| formula | symmetry | theory | remark | formation energy from the elements [eV atom⁻¹] |
|---|---|---|---|---|
| TiPtPd$_2$ | P4/mmm | SCAN | - | -0.85 |
| Sc$_2$Co$_4$BCSi$_2$ | Amm2 | BEEF-vdW | - | -0.53 |
| In$_3$P$_2$As | Pmm2 | DFT-PBEsol | - | -0.20 |
| NbReS$_3$Se | P3m1 | DFT-PBEsol | doubtful: it includes the strain energy of another functional's geometry | -0.71 |